Calculated properties

| Formula | System | Theory | Remark | C 1s core-level binding energy (CLBE, from the surface's pre-adsorption vacuum level, aligned to one measured peak) [eV] |
|---|---|---|---|---|
| α-Al₂O₃ (0001) (hydroxylated, bridging OH: 15.3 nm⁻²) | C atom (in a molecule with no bond to the surface; bonded to 3 H and C; one of 2 alike) of intact adsorbed tricarbonyl(2,3-dimethylbutadiene)ruthenium, coverage 0.73 per nm² | r²SCAN ΔSCF on r²SCAN+rVV10 geometries | its lab check passed, but had no case like this | 289.25 |